Computed values

alpha-quartz SiO2 in P3221
functional: WC
remark: doubtful: it includes the strain energy of another functional's geometry
energy relative to the C2221 structure: 3.19 meV/atom